Computed values

When CH3C on Mo(321) (surface cell area 1.11 nm²) is calculated with rev-vdW-DF2, the work function at an adsorbate density of 9.9 nm⁻² is 3.48 eV, the q_Bader per adsorbate (average, 9.9 nm⁻²) is -0.85 e, the work function at an adsorbate density of 10.8 nm⁻² is 3.42 eV and the q_Bader per adsorbate (average, 10.8 nm⁻²) is -0.85 e.
We ran r2SCAN+rVV10 on pseudomorphic Rh on Ir(100) (1 monolayer) and found that its electron work function is 5.12 eV, its shortest bond from the contact layer to a substrate Ir atom is 2.63 angstrom, its Bader charge q per atom, first atomic layer is -0.01 e, its magnitude of the Hirshfeld spin population N↑ − N↓ per atom in the top layer is 0.00 μB and its εd − EF (top layer) is -1.86 eV.
We ran rev-vdW-DF2 on In/1H-TaS2 monolayer with one upper-face S monovacancy (one In atom, no substrate) (deposited from above, final relaxed position, 47 atoms in the periodic sheet) and found that its Φ (atom side) is 5.34 eV.
We ran rev-vdW-DF2 on an adlayer of atomic N on Si-terminated C49-TiSi2(021) (axes a < c < b) (1.36 nm² cell) and found that its work function at an adsorbate density of 5.9 nm⁻² is 4.52 eV and its q_Bader per adsorbate (average, 5.9 nm⁻²) is -2.09 e.
When an adlayer of BH on Ru(10-11) (0.93 nm² cell) is calculated with rev-vdW-DF2, the work function at an adsorbate density of 1.1 nm⁻² is 5.27 eV, the q_Bader per adsorbate (average, 1.1 nm⁻²) is -0.14 e, the work function at an adsorbate density of 4.3 nm⁻² is 5.38 eV, the q_Bader per adsorbate (average, 4.3 nm⁻²) is -0.13 e, the work function at an adsorbate density of 7.6 nm⁻² is 5.62 eV and the q_Bader per adsorbate (average, 7.6 nm⁻²) is -0.05 e.
When a free-standing 0.34 nm thick (110) film of PtAl (P213) (6 atomic layers, both faces Al-terminated and cut 0.65 Å above the next Al/Pt layer) is calculated with RPBE on rescaled r2SCAN geometries (remark: this method missed its lab check on elements' work functions), the Φ is 4.36 eV.
We ran rev-vdW-DF2 on an adlayer of Al(CH3) on Rh(111) (1.01 nm² cell) and found that its work function at an adsorbate density of 1.0 nm⁻² is 5.08 eV, its q_Bader per adsorbate (average, 1.0 nm⁻²) is 1.25 e, its work function at an adsorbate density of 4.0 nm⁻² is 4.67 eV, its q_Bader per adsorbate (average, 4.0 nm⁻²) is 1.25 e, its work function at an adsorbate density of 6.0 nm⁻² is 4.56 eV and its q_Bader per adsorbate (average, 6.0 nm⁻²) is 1.24 e.
When F adsorbed on clean TiN(100), coverage 2.8 nm⁻² (0.71 nm² surface cell) is calculated with rev-vdW-DF2//r2SCAN+rVV10, the WF is 4.72 eV and the work function change relative to the unmodified surface is 1.53 eV.
When the Pt(111) surface carrying 15.0 adsorbed oxygen atoms per nm², with no termination before adsorption (0.80 nm² surface cell) is calculated with rev-vdW-DF2//r2SCAN+rVV10 (remark: a rebuilt layer, which a real surface needn't reach; r2SCAN+rVV10 missed its lab check on level shifts; r2SCAN+rVV10's magnetism here may be an artefact), the WF is 6.28 eV and the work function change relative to the unmodified surface is 0.36 eV.
We ran r2SCAN+rVV10 on pseudomorphic Ir/TiC(100) with a clean substrate surface (1 atomic layer) and found that its electron work function is 4.02 eV, its shortest bond from the contact layer to a substrate C atom is 1.90 angstrom, its Bader charge q per atom, first atomic layer is -0.32 e, its magnitude of the Hirshfeld spin population N↑ − N↓ per atom in the top layer is 0.00 μB and its εd − EF (top layer) is -1.61 eV.
We ran DFT (r2SCAN) on a free-standing 0.85 nm diameter [100] nanowire of cobalt disilicide (CoSi2) (Fm-3m) (modeled as a periodic Co8Si16 cell of 24 atoms) (remark: this method missed its lab check on elements' work functions; magnetic here, unlike the bulk, perhaps spuriously) and found that its Φ is 4.61 eV.
When a free-standing 0.77 nm thick (100) film of Ir (Fm-3m) (4 atomic layers, with 6.7 F atoms/nm² adsorbed in an ordered layer on the top face) is calculated with PBEsol on rescaled r2SCAN geometries (remark: this method missed its lab check on elements' work functions), the electron work function W, mean of the top and bottom sides is 5.93 eV.
We ran rev-vdW-DF2 on W(110) with an adlayer of Zn atoms (surface cell area 1.14 nm²) (remark: at best metastable in rev-vdW-DF2; lies above a mixture of thinner and denser layers in rev-vdW-DF2) and found that its work function at an adsorbate density of 14.9 nm⁻² is 4.51 eV and its q_Bader per adsorbate (average, 14.9 nm⁻²) is -0.04 e.
We ran r2SCAN+rVV10 on Os on Hf(0001) in pseudomorphic registry (θ = 2 ML) (remark: the slab's magnetism may be an artefact) and found that its electron work function is 5.00 eV, its shortest bond from the contact layer to a substrate Hf atom is 2.76 angstrom, its magnitude of the Hirshfeld spin population N↑ − N↓ per atom in the top layer is 0.01 μB and its εd − EF (top layer) is -1.32 eV.
We ran DFT (r2SCAN) on a free-standing 1.81 nm thick (110) film of MoSi2 (I4/mmm) (8 atomic layers, with 5.6 N atoms/nm² adsorbed in an ordered layer on the top face) (remark: this method missed its lab check on elements' work functions) and found that its electron work function W, mean of the top and bottom sides is 4.51 eV.
We ran PBEsol on rescaled r2SCAN geometries on a free-standing 1.55 nm thick (111) film of NiSi2 (Fm-3m) (15 atomic layers, both faces Si-terminated and cut 0.78 Å above the next Ni layer) (remark: this method missed its lab check on elements' work functions) and found that its Φ is 4.63 eV.
We ran RPBE on rescaled r2SCAN geometries on a free-standing 0.47 nm diameter [010] nanowire of iridium monosilicide (IrSi) (Pnma) (modeled as a periodic Ir2Si2 cell of 4 atoms) (remark: this method missed its lab check on elements' work functions) and found that its Φ is 4.05 eV.
We ran DFT (r2SCAN) on a free-standing 0.7 nm thick (110) film of elemental tantalum (Ta) (Im-3m) (3 atomic layers thick, top surface covered by an ordered nitrogen overlayer at 6.5 atoms nm⁻²) (remark: this method missed its lab check on elements' work functions) and found that its electron work function W, mean of the top and bottom sides is 4.70 eV.
We ran rev-vdW-DF2 on an adlayer of atomic Cl on Si-terminated Mo3Si(110) (1.35 nm² cell) and found that its work function at an adsorbate density of 5.9 nm⁻² is 5.25 eV, its q_Bader per adsorbate (average, 5.9 nm⁻²) is -0.63 e, its work function at an adsorbate density of 7.4 nm⁻² is 5.65 eV, its q_Bader per adsorbate (average, 7.4 nm⁻²) is -0.63 e, its work function at an adsorbate density of 8.9 nm⁻² is 5.84 eV and its q_Bader per adsorbate (average, 8.9 nm⁻²) is -0.60 e.
When Nb on Au(100) in pseudomorphic registry (θ = 2 ML) is calculated with r2SCAN+rVV10, the electron work function is 4.61 eV, the shortest bond from the contact layer to a substrate Au atom is 2.89 angstrom, the Bader charge q per atom, first atomic layer is 0.62 e, the magnitude of the Hirshfeld spin population N↑ − N↓ per atom in the top layer is 0.00 μB and the εd − EF (top layer) is 0.81 eV.
We ran r2SCAN+rVV10 on pseudomorphic Ta on bare WC(0001), ending in W (3 monolayers) and found that its electron work function is 5.09 eV, its shortest bond from the contact layer to a substrate W atom is 2.80 angstrom, its Bader charge q per atom, first atomic layer is 0.18 e, its magnitude of the Hirshfeld spin population N↑ − N↓ per atom in the top layer is 0.00 μB and its εd − EF (top layer) is 1.22 eV.
When a single Pb atom on free-standing graphene with a one-ring six-atom hole (as-landed position, N_sheet = 66 with PBC) is calculated with r2SCAN+rVV10, the Φ (atom side) is 4.34 eV.
When an adlayer of TaCp on Al-terminated Al3Ta(110) (surface cell area 1.86 nm²) is calculated with rev-vdW-DF2 (remark: at best metastable in rev-vdW-DF2; a forced packing, past saturation), the work function at an adsorbate density of 4.8 nm⁻² is 3.11 eV and the q_Bader per adsorbate (average, 4.8 nm⁻²) is -0.27 e.
We ran rev-vdW-DF2 on the CN* adlayer on β-Mo2N(001) (Mo/N termination) (surface cell area 1.08 nm²) (remark: the surface itself rearranges) and found that its work function at an adsorbate density of 10.2 nm⁻² is 8.07 eV, its q_Bader per adsorbate (average, 10.2 nm⁻²) is -0.87 e, its work function at an adsorbate density of 11.1 nm⁻² is 8.65 eV, its q_Bader per adsorbate (average, 11.1 nm⁻²) is -0.82 e, its work function at an adsorbate density of 13.0 nm⁻² is 8.70 eV and its q_Bader per adsorbate (average, 13.0 nm⁻²) is -0.82 e.